Compound & Case & Method & Remark & Result \\
\hline
bare TiSi$_2$ (001) substrate (C54 phase) & surface Ti atom (bonded to 8 Si, and to F of the adsorbate; 0.1 Å above the adsorbate-free surface's top heavy atom) beside intact adsorbed WF6, coverage = 0.64/nm2 & r²SCAN ΔSCF on r²SCAN+rVV10 geometries & its lab check passed, but had no case like this; the thin slab distorts; the surface is metastable, as it has a lower form; at best metastable, as a reacted form is lower & core-level Ti 2p3/2 binding-energy shift (relative to the substrate's own line) 0.94 eV; initial-state part of the Ti 2p3/2 shift (relative to the substrate's own line) 1.23 eV; final-state (screening) part of the Ti 2p3/2 shift (relative to the substrate's own line) -0.29 eV \\
bare TiN(100) & surface Ti atom (bonded to 5 N, and to O of the adsorbate; 0.1 Å below the adsorbate-free surface's top heavy atom; one of 2 alike) beside reacted CF3COOH (split into C2F3O2 (on Ti) and H (on N)), coverage 0.86 per nm² & RPBE ΔSCF on r²SCAN+rVV10 geometries & its lab check passed, but had no case like this; other products may be lower & core-level Ti 2p3/2 binding-energy shift (relative to the substrate's own line) 0.18 eV \\
hydroxylated anatase TiO2(001), with 4.7 terminal OH per nm² & Ti atom (in Cl3Ti; bonded to 3 Cl, and to 2 O of the surface) of the adsorbed product of the step O-H* + TiCl4 → O-TiCl3* + HCl, coverage 0.78 per nm² & PBEsol ΔSCF on r²SCAN+rVV10 geometries & not checked against measurements; the real surface's full reconstruction is left out; the product may have lower forms; less sure, as electrons probably drifted into a level that the hole pulls down; less sure for a transition metal in a compound & core-level Ti 2p3/2 binding-energy shift (relative to Ti bonded to 4 Cl in gaseous TiCl4) -1.62 eV \\